Within r2SCAN, the (100) Mn₃SbN surface in P4̄m2 is found to have a surface energy γ of 0.9 J/m². Within r2SCAN, the (112) MgCu₂Si₂ surface in I4/mmm is found to have a surface energy γ of 1.1 J/m². the (101̄1) IrB surface in P6₃/mmc (different surface termination) was studied in r2SCAN, where its surface energy γ equals 2.1 J/m². Within r2SCAN, the (11-20) surface of Re3Tc in P63/mmc is found to have a surface energy γ of 3.2 J/m². Within r2SCAN, the (10-13) surface of Mg3Ni2Cu3Sb3 in P3m1 (no spin) is found to have a surface energy γ of 0.8 J/m². Within r2SCAN, the (111) NiRhP surface in P4/nmm (spin-unpolarized) is found to have a surface energy γ of 1.6 J/m². The (110) surface of La3Ga in Pm-3m was studied in r2SCAN, where its surface energy γ equals 0.8 J/m². the (0001) Y₂PdSi₃ surface in P6/mmm was studied in r2SCAN, where its surface energy γ equals 1.8 J/m². the (001) ZrMoSi surface in Pnma was studied in r2SCAN, where its surface energy γ equals 2.5 J/m². the (001) Li₅Nd₄LuSe₂S₈ surface in P1 was studied in r2SCAN, where its surface energy γ equals 0.3 J/m². Within r2SCAN, the (001) YAu₂Si₂ surface in I4/mmm is found to have a surface energy γ of 1.0 J/m². Within r2SCAN, the (110) TiW₅Tc₂ surface in Pn3̄m is found to have a surface energy γ of 3.3 J/m².